At the r2SCAN+U level, HgMnF$_{6}$ (R-3) shows a Hg 5d orbital occupancy per atom of 9.9, a centre of gravity of the occupied Hg 5d states with respect to the top of the valence band of -3.26 eV, a Mn 3d orbital occupancy per atom of 4.6, a centre of gravity of the occupied Mn 3d states with respect to the top of the valence band of -3.59 eV, a F 2p orbital occupancy per atom of 5.6 and a centre of gravity of the occupied F 2p states with respect to the top of the valence band of -2.30 eV. According to r2SCAN+rVV10, KC$_{6}$OF$_{5}$·2H$_{2}$O (C2/c) has an O 2p orbital occupancy per atom of 5.0, a centre of gravity of the occupied O 2p states with respect to the top of the valence band of -4.10 eV, a F 2p orbital occupancy per atom of 5.2 and a centre of gravity of the occupied F 2p states with respect to the top of the valence band of -7.04 eV. According to r²SCAN, Ca$_{3}$Gd$_{4}$O$_{9}$ (R3) has a Gd 5d orbital occupancy per atom of 1.3, a centre of gravity of the occupied Gd 5d states with respect to the top of the valence band of -2.07 eV, a Gd 4f orbital occupancy per atom of 7.1, a centre of gravity of the occupied Gd 4f states with respect to the top of the valence band of -1.96 eV, an O 2p orbital occupancy per atom of 5.0 and a centre of gravity of the occupied O 2p states with respect to the top of the valence band of -1.48 eV. At the r2SCAN+rVV10 level, Am$_{2}$(C$_{2}$O$_{4}$)$_{3}$·6H$_{2}$O (P-1) shows an Am 6d orbital occupancy per atom of 1.1, a centre of gravity of the occupied Am 6d states with respect to the top of the valence band of -5.80 eV, an Am 5f orbital occupancy per atom of 6.1, a centre of gravity of the occupied Am 5f states with respect to the top of the valence band of -0.57 eV, a H 1s orbital occupancy per atom of 0.4 and a centre of gravity of the occupied H 1s states with respect to the top of the valence band of -8.58 eV.